Simulation summary

- RbCu<sub>3</sub>S<sub>2</sub> (C2/m): r²SCAN G 21.7 GPa, Young's modulus of elasticity 56.8 GPa, transverse contraction ratio 0.31, mass density 5.06 g cm⁻³, bulk modulus B 48.2 GPa, A^U 1.4
- K2TeSe (Pnma): r²SCAN+rVV10 E<sub>hull</sub> 0.0 meV atom⁻¹, E<sub>coh</sub> per atom 2.84 eV atom⁻¹, mass density 3.50 g cm⁻³, DFT+SOC formation energy -1.075 eV atom⁻¹
- Nb6FeSn (Pm-3): r²SCAN ΔE<sub>f</sub> -0.07 eV atom⁻¹
- CaRhAs<sub>2</sub> (I4/mmm): r²SCAN D(E<sub>F</sub>) 0.45 per eV per atom
- Y<sub>6</sub>Al<sub>3</sub>O (Cmc2<sub>1</sub>): r²SCAN Y 4d orbital occupancy per atom 1.9, mean energy of the filled yttrium 4d states measured from the Fermi level -1.57 eV, Al 3p orbital occupancy per atom 2.5, mean energy of the filled aluminum 3p states measured from the Fermi level -1.72 eV, O 2p orbital occupancy per atom 4.8, mean energy of the filled oxygen 2p states measured from the Fermi level -5.69 eV
- Rb2HgSnTe4 (I-42m): r²SCAN+rVV10 energy offset between the first and second valence bands 0.00 eV
- MgZnMnF<sub>6</sub> (P-31c): r²SCAN+U ratio of bulk modulus to shear modulus 2.48, v<sub>l</sub> 6.05 km/s, transverse elastic wave velocity v<sub>t</sub> 3.10 km/s, average acoustic velocity 3.47 km/s, Debye temperature (Θ<sub>D</sub>) 455 K, minimum lattice thermal conductivity 1.3 W/m-K
- strontium dialuminate (Pmn2<sub>1</sub>): r²SCAN m*<sub>h</sub>,∥c 5.0 m0, m<sub>h</sub>* (∥ b) 10 m0, hole effective mass along a 15 m0